Task: estimate the HSE06-D3(BJ)//r2SCAN+rVV10 result for the etch step F2(g) → F (on a further Si and a further Si) + F (on a further Si), with the surface's Si-Si parted (the first reaction of F2 near the C-Si back bond of (*Si)CF3; once the site has reacted with 2 F2; C in place of the reacting Si atom) on F-Si(100) surface (2×1, 1 F on each dimer atom) (cell area 1.18 nm²) (remark: r2SCAN+rVV10 missed its lab check on barriers; another bond may react more easily; the saddle may be that of another motion).
Answer: E_act (adsorbed reactants → TS) 0.12 eV, TS energy relative to isolated reactants 0.07 eV, E_a,rev 5.42 eV and largest energy rise from any state to a later one on the reaction profile (overall barrier) 0.12 eV

Q: What does rev-vdW-DF2//r2SCAN+rVV10 give for the reaction C4H12NSi* + H2 → C4H13NSi + H* at a full inhibitor layer of bis(dimethylamino)dimethylsilane (bound by SiMe2(NMe2)2 + H* → SiC4H12N* + C2H7N; 0.7 per nm²) on SiOCH, modeled as methylated amorphous SiO2 with 2.8 Si-CH3 and 1.4 OH per nm² (surface cell area 1.45 nm²) (remark: r2SCAN+rVV10 missed its lab check on layers' densities and losses; one patch of a glass that a learned potential made; the slab may have a lower form)?
A: The surface reaction barrier starting from the adsorbed state is 2.45 eV, the E_TS relative to the separated reactants is 2.39 eV, the reaction energy to the adsorbed products, relative to the separated reactants is 1.00 eV, the ΔE_r for non-interacting reactants going to non-interacting products is 1.53 eV and the product desorption energy is 0.53 eV.